{"formula": "orthorhombic SrMoO₃", "case": "+1.5% uniaxial strain parallel to [001]", "xc": "HSE06", "remark": "doubtful", "density of states N(E) averaged over approximately E_F ± 0.2 eV [states/eV per atom]": 0.347, "strain energy [meV per atom]": 1.743, "applied uniaxial stress (σ > 0 for tension) [GPa]": 2.989}
{"formula": "MoSiGe", "sg": "P3212", "case": "+0.75% biaxial strain in the (11-20) plane", "xc": "WC", "remark": "doubtful: the gap is so narrow that the bands may be crossed or inverted", "calculated E_g (direct) [eV]": 0.371}
{"formula": "trigonal Ir₃CuAl₆", "sg": "P3m1", "xc": "MACE-MPA-0 (machine-learned potential)", "volume per atom [Å3/atom]": 15.7}
{"formula": "orthorhombic SO₃", "sg": "Cmcm", "xc": "HSE06+D3", "calculated E_g (direct) [eV]": 5.487}
{"formula": "rhombohedral Rh₄PdSi₂", "sg": "R3̄m", "xc": "r²SCAN", "volume per atom [Å3/atom]": 14.1}
{"formula": "tetragonal CrMnAl₂", "sg": "P4/mmm", "xc": "HSEsol", "remark": "doubtful; without LO-TO splitting", "highest Γ-point phonon frequency [cm⁻¹]": 297}
{"formula": "RbSeO2F", "sg": "P21/m", "xc": "r²SCAN", "remark": "doubtful", "electron effective mass [m0]": 1.16}
{"formula": "triclinic Sc₂InAl₂N₅", "sg": "P1̄", "xc": "N12", "volume per atom [Å3/atom]": 10.2}